formula, space group, system, method, net magnetic moment μ [μB per atom]
tetragonal Co4Ni3Ga, #139, on the lattice of Pt4Ni3Ga, DFT-LDA, 1.0
tetragonal LuFe10P2, #129, -, DFT (PBE), 1.5
trigonal Cd2NiO3, #164, -, DFT (PBEsol), 0.3
rhombohedral NiGeO3, #148, R-3 order with 25% unlike pairs, r2SCAN+rVV10, 0.4
monoclinic Co3Ag4Cu, #10, -, rSCAN, 0.7
monoclinic CeBiO2Te, #11, -, optPBE-vdW, 0.2
monoclinic FeZn6Ga6, #12, -, r2SCAN meta-GGA, 0.1
Co3Ni4, I4/mmm, +1.6% uniaxial strain along [001], DFT (PBEsol), 1.0
tetragonal EuAg2GeSi, #107, -, r2SCAN meta-GGA, 1.4
Ni4Pd3, I4/mmm, -, r2SCAN meta-GGA, 0.6
orthorhombic Mn2AlGaGe2, #74, spins ferromagnetic, AM05, 0.5
trigonal Ti2VS2Se4, #156, on the lattice of Nb2VS2Se4, HSE06+D3(BJ), 0.1